First-principles data

| Compound | Space group | System | Method | Remark | Result |
|---|---|---|---|---|---|
| orthorhombic SnHgCu2Se2S2 | Fmm2 | - | r²SCAN | - | rms displacement at 298 K (S, a) 0.108 Å; rms displacement at 298 K (S, b) 0.108 Å; rms displacement at 298 K (S, c) 0.109 Å |
| rhombohedral Ni2MnTi3P6O24 | R3 | - | r²SCAN+U | - | rms displacement at 298 K (Ni, c) 0.070 Å; rms displacement at 298 K (Ni, perpendicular to c) 0.087 Å; rms displacement at 298 K (Mn, c) 0.077 Å; rms displacement at 298 K (Mn, perpendicular to c) 0.083 Å; rms displacement at 298 K (Ti, c) 0.063 Å; rms displacement at 298 K (Ti, perpendicular to c) 0.067 Å |
| cubic Zn4P6N12S | I-43m | absolute temperature 600 K | r²SCAN | - | frequency below which heat is carried (50%) 65 cm-1; frequency below which heat is carried (90%) 212 cm-1 |
| cubic SnMg6O8 | Fm-3m | magnesium-on-tin antisite defect, Δμ at the growth limit of lowest defect ΔHf | r²SCAN with HSE06 band edges | further charges may be stable; The perfect crystal gains by a distortion that a defect or a carrier set off in another calculation, so it is probably unstable at 0 K, and these numbers are for the undistorted form | formation energy with Fermi level in mid gap 1.21 eV |
| rhombohedral VRbCs2F6 | R-3m | - | r²SCAN with spin–orbit coupling | - | orbital moments (spins along [110], V) -0.037 μB |
| hexagonal IrCoTa | P63/mmc | - | r²SCAN | - | field gradient Vzz (Ir) -13.2 ×10²¹ V/m²; field gradient's asymmetry (Ir) 0.00; quadrupole coupling size (Ir) 260 MHz; highest NQR line (Ir) 130 MHz |
| orthorhombic Al3CrV12 | Pmmm | - | r²SCAN | - | Curie Weiss temperature -42 K |
| rhombohedral yttrium cyanamide | R-3c | native nitrogen interstitial | r²SCAN with HSE06 band edges | further charges may be stable | transition level below conduction band (-1/-3) 0.40 eV |
| cubic Au6Ca2Ge | Fm-3m | - | r²SCAN | - | field gradient Vzz (Au) -14.6 ×10²¹ V/m²; field gradient's asymmetry (Au) 0.00; quadrupole coupling size (Au) 193 MHz; highest NQR line (Au) 96.5 MHz |
| orthorhombic AgIrB | Fdd2 | iridium-193 Mössbauer spectra | r²SCAN | - | quadrupole splitting (Ir) 1.47 mm/s; field gradient Vzz (Ir) 9.50 ×10²¹ V/m²; field gradient's asymmetry (Ir) 0.14 |
| Fr2Fe2Cl7 | Cm | - | r²SCAN+U+rVV10 | - | net magnetic moment 0.00 μB/atom |
| orthorhombic IrNiTi2 | Fmmm | iridium-193 Mössbauer spectra | r²SCAN | - | quadrupole splitting (Ir) 0.60 mm/s; field gradient Vzz (Ir) 3.75 ×10²¹ V/m²; field gradient's asymmetry (Ir) 0.45 |
| MgFeZn | Imma | - | r²SCAN with spin–orbit coupling | - | orbital moments (spins along b, Fe) 0.069 μB; orbital moments (spins along c, Fe) 0.064 μB |
| tetragonal gadolinium chromate(V) | I4122 | - | r²SCAN+U | - | rms displacement along one axis at 0 K (Gd) 0.031 Å; rms displacement along one axis at 0 K (Cr) 0.037 Å; rms displacement along one axis at 0 K (O) 0.061 Å |
| 2D heterostructure GeBi2Te4/ZnPS3 | - | - | r²SCAN+rVV10 with HSE06 band edges | - | electron barrier from the lower sheet into the upper -1.409 eV |
| rhombohedral Cr7Ti6 | R-3m | - | r²SCAN with spin–orbit coupling | - | magnetic anisotropy constant -0.014 MJ/m³; magnetic anisotropy energy -0.016 meV per magnetic atom |
| hexagonal Sn3Rh9Y3Si2 | P-62m | electrons in the conduction band | r²SCAN with spin–orbit coupling | The undoped crystal's own electrons and holes change the coefficient by 10 μV/K or more up to 10²¹ per cm³ at 300 K, up to 10²¹ at 600 K and up to 10²¹ at 900 K, and the second set's often at heavier doping and lower temperature too. Those values hang on the overlap, and on giving electrons and holes the same relaxation time. HSE06 gives these bands no gap | Seebeck coefficient at 300 K (doping 1e+18 per cm³) -6 μV/K; Seebeck coefficient at 300 K (doping 1e+20 per cm³) -8 μV/K |
| MnZr2TaO8 | C2/m | - | r²SCAN+U shifted to the HSE06 gap | - | onset of direct absorption at 10 per μm 5.10 eV |
| tetragonal InPtMg2 | P4/mmm | - | r²SCAN | - | field gradient Vzz (Pt) 9.11 ×10²¹ V/m²; field gradient's asymmetry (Pt) 0.00 |
| rhombohedral AuRbI2 | R-3m | - | r²SCAN+rVV10 | - | quadrupole coupling size (Au) 514 MHz; highest NQR line (Au) 257 MHz |
| CaCoSi2 | R-3m | - | r²SCAN with spin–orbit coupling | - | orbital moments (spins along c, Si) 0.001 μB; orbital moments (spins along a, Co) 0.053 μB; orbital moments (spins along a, Si) 0.003 μB |
| MnIrO4 | Cmmm | - | r²SCAN+U | - | quadrupole coupling size (Ir) 399 MHz; highest NQR line (Ir) 210 MHz |
| trigonal zirconium(IV) molybdate | P-3m1 | neutral oxygen vacancy, Wyckoff 2d, x = 1/3, y = 2/3, z = 0.62, oxygen-rich growth | r²SCAN+rVV10 | - | formation energy 4.80 eV |
| tetragonal SnMnSr2O6 | P4/mmm | - | r²SCAN with spin–orbit coupling | - | magnetic anisotropy constant -0.015 MJ/m³; magnetic anisotropy energy -0.011 meV per magnetic atom |
| orthorhombic Ir4Mn3V | Pmmm | - | r²SCAN with spin–orbit coupling | - | magnetic anisotropy constant 13.3 MJ/m³; magnetic anisotropy energy 3.0 meV per magnetic atom |
| orthorhombic ZrHf2Sb | Cmcm | - | r²SCAN | - | elastic constant (C44) 16.4 GPa |
| tetragonal AuCu2Zr2 | P4/mbm | - | r²SCAN | - | field gradient Vzz (Au) 30.1 ×10²¹ V/m²; field gradient's asymmetry (Au) 0.00; quadrupole coupling size (Au) 399 MHz; highest NQR line (Au) 199 MHz |
| tetragonal Ga4Ir4Ni5 | I4/m | - | r²SCAN | - | field gradient Vzz (Ir) 4.81 ×10²¹ V/m²; field gradient's asymmetry (Ir) 0.39; quadrupole coupling size (Ir) 94.9 MHz; highest NQR line (Ir) 48.7 MHz |
| cubic Ag3Li4KF12 | Im-3 | - | HSE | - | sizes of the largest moments within atomic spheres (Ag) 0.47 μB |
| KIn(CO3)2 | R-3 | at 300 K | r²SCAN | - | four phonon percent of heat carrying phonons scattering 9; tunnelling percent of conductivity 7 |
| rhombohedral Bi2Ge3Te6 | R-3m | electrons in the conduction band | HSE06 with spin–orbit coupling | - | Seebeck coefficient at 900 K (doping 1e+18 per cm³) 109 μV/K; Seebeck coefficient at 900 K (doping 1e+19 per cm³) 58 μV/K |
| hexagonal AgIr2Mg3Y3 | P-62m | - | r²SCAN | - | field gradient Vzz (Ir) 16.3 ×10²¹ V/m²; field gradient's asymmetry (Ir) 0.00; quadrupole coupling size (Ir) 321 MHz; highest NQR line (Ir) 161 MHz |